First-principles data

formula & space group & case & method & result \\
\hline
Mg$_{2}$CdY$_{3}$Cu$_{3}$ & Amm2, orthorhombic & biaxially strained by -0.75% in the (001) plane & r²SCAN & longest Y–neighbour distance in the first coordination sphere 3.358 Å; lattice strain perpendicular to the (001) planes 0.735 % \\
YGe$_{3}$ & Cmcm, orthorhombic & P = 8 GPa & r²SCAN & longest Y–neighbour distance in the first coordination sphere 3.155 Å; ΔV/V -7.988 % \\
Y$_{2}$Ir$_{2}$Co & Immm, orthorhombic & P = 5 GPa & GGA-PBEsol & longest Y–neighbour distance in the first coordination sphere 3.480 Å; ΔV/V -3.208 % \\
YAuOS & Cmme, orthorhombic & biaxially strained by +1% in the (001) plane & HSE & longest Y–neighbour distance in the first coordination sphere 2.258 Å; lattice strain perpendicular to the (001) planes -0.976 % \\
ordered Y$_{2}$HfAs$_{2.5}$P$_{0.5}$ & Cm, monoclinic & ε_[010] = +2.4%, uniaxial & r²SCAN & longest Y–neighbour distance in the first coordination sphere 2.904 Å; mean ε$_{trans}$ -0.595 % \\
Y$_{2}$S$_{3}$ & Fddd, orthorhombic & biaxially strained by +2% in the (001) plane & r²SCAN & longest Y–neighbour distance in the first coordination sphere 2.836 Å; lattice strain perpendicular to the (001) planes -1.092 % \\